Computed values

Mg4STe3 [P3m1], neutral vacant magnesium site (Va_Mg) (site 3 of 4), 32-atom cell / DFT-PBE / mean outward NN displacement Δr around the defect: -0.136 angstrom / greatest distance moved by any host atom: 0.177 angstrom
IrPtSi2 [P21/m], (001) surface, 12.2 Å film / optB86b-vdW (remark: doubtful: it includes the strain energy of another functional's geometry) / surface energy per unit area: 2.2 J/m^2
scandium tantalum niobium oxide (Sc2TaNbO8) [Immm], (001) face, 6.8 Å film / DFT-PBEsol / calculated direct gap Eg,dir: 3.281 eV
potassium lanthanum hafnium oxide (KLaHf2O6) [I-42m], (100) face, 11.4 Å film / r2SCAN+D3(BJ) / IP: 6.2 eV
Pb2ZrNbO6 [P4/m] / revTPSS / density of states N(E) averaged over approximately EF ± 0.4 eV: 0.314 states/eV per atom
BiSbTe3 [C2/m], two-dimensional crystal, 2 layers / PBE+D3 / calculated direct gap Eg,dir: 0.523 eV
In3Al2P4Sb [Cm] / PET-OMat-S+D3(BJ) (machine-learned potential) / lowest ω_opt(Γ) (< 0 if imaginary): 38.23 cm-1
InGaSSe, arsenic replacing sulfur (As_S) in a sheet, 1 in 9 / DFT-PBEsol (remark: doubtful) / energy of substitution: 1.7 eV
hexagonal Laves phase HfCr2, (10-10) face, 13.0 Å film / DFT (r2SCAN) / work function: 3.7 eV
gallium aluminum phosphide (GaAlP2) [R3m], neutral lithium in an interstitial position (Li_i), 32-atom cell, from the pure elements / PBEsol+D3 (remark: doubtful: it includes the strain energy of another functional's geometry) / formation enthalpy: 0.2 eV
MgGeBr6 [R3], two-dimensional crystal, 1 layer / PBEsol+D3(BJ) (remark: doubtful) / harmonic mean of the directional hole effective masses: 2.571 m_0
MoSi3C4 [P3m1] / DFT-PBEsol / a: 3.088 angstrom / unit-cell parameter c: 10.58 angstrom / density: 4.340 g/cm³ / average nearest-neighbor distance: 1.901 angstrom / shortest nearest-neighbor distance: 1.882 angstrom